compound; system; theory; remark; result
clean Cu(111); "reaction Ru(chd)(CO)3 → Ru(CO)3* + chd* (Ru(chd)(CO)3 = tricarbonyl(1,3-cyclohexadiene)ruthenium) at a full inhibitor layer of pyridine (bound by pyridine → C5H4N* + ½ H2; 4.7 per nm²), 1.48 nm² cell, gas at 10 Pa"; transition-state theory on optB88-vdW//r2SCAN+rVV10; "not checked against measurements; a surface atom is drawn up, over an unknown barrier; from a constrained structure, not a true saddle; with estimated vibrations"; log10 k_fwd (k_fwd in s⁻¹, adsorbed reactant) at 250 °C -17.2
native cobalt oxide, modelled as wurtzite CoO(0001) with 5.7 bridging OH/nm²; "reaction [C2H5O]* + Ru(tmm)(CO)3 → [C2H5O]Ru(tmm)(CO)2* + CO (Ru(tmm)(CO)3 = tricarbonyl(trimethylenemethane)ruthenium) at a full inhibitor layer of ethanol (bound by EtOH + OH* → C2H5O* + H2O; 5.7 per nm²), less one molecule per cell,, 1.40 nm² cell, gas at 10 Pa"; transition-state theory on rev-vdW-DF2//r2SCAN+rVV10; "not checked against measurements; from a constrained structure, not a true saddle; other bonds change too; this method nearly closes the oxide's gap; with estimated vibrations"; log10 k_fwd (k_fwd in s⁻¹, adsorbed reactant) at 250 °C -18.7
clean W(110); "reaction MoCl5 → MoCl4* + Cl* at a full inhibitor layer of 1-hexyne (bound by BuCCH → C6H9* + ½ H2; 5.4 per nm²), less one molecule per cell,, 1.48 nm² cell, gas at 10 Pa"; transition-state theory on rev-vdW-DF2//r2SCAN+rVV10; "not checked against measurements; an unconfirmed saddle; other bonds change too; the adsorbed precursor is ionized, so this holds only at about one per cell; the inhibitors move aside, over an unknown barrier; the top may be a constrained point on the way into the layer; with estimated vibrations"; log10 k_fwd (k_fwd in s⁻¹, adsorbed reactant) at 400 °C 8.0
bare Ru(0001); reaction imidazole → N2C3H3* + H* (by N-H scission), 1.01 nm² cell, gas at 10 Pa; transition-state theory on rev-vdW-DF2//r2SCAN+rVV10; "this method missed its lab check on sticking probabilities; with estimated vibrations"; log10 k_fwd (k_fwd in s⁻¹, adsorbed reactant) at 250 °C 7.6